DFT results

Calculations on Si diffusion along the coherent interface of W(001) with TiN(001) (matched at 1:1 surface cells, rotated by 0°, TiN strained by 5.9% and 5.9%) with RPBE (remark: the same calculation in r2SCAN missed its lab check; an idealized interface) yield a segregation energy from the energetically most favorable site in bulk tungsten (negative if exothermic) of -0.22 eV.
Calculations on H at the Σ3 (112)[1-10] symmetric tilt grain boundary (coherent twin) in bcc W (1.36 solute atoms per nm²) with r2SCAN (remark: this method missed its lab check) yield a lowest segregation energy E_seg,min with respect to the most stable solute site in bulk W (negative if bound) of -0.65 eV.